Simulation summary

BaPtIn3 intermetallic in I4mm was studied in r²SCAN (remark: without LO-TO splitting), where its highest optical phonon frequency at Γ equals 155 cm⁻¹. osmium ruthenium phosphide (OsRuP4) in P2/m (cell parameters taken from OsRuAs4) was studied in HSE, where its calculated band-gap energy equals 1.2 eV. Within r²SCAN, magnesium lutetium aluminum oxide (MgLuAlO4) in Imma (+2% axial strain in the [010] direction) (remark: without LO-TO splitting) is found to have a highest optical phonon frequency at Γ of 673 cm⁻¹. Within HSE, SrSnS2 in Cm is found to have an average volume per atom of 27 Å³/atom.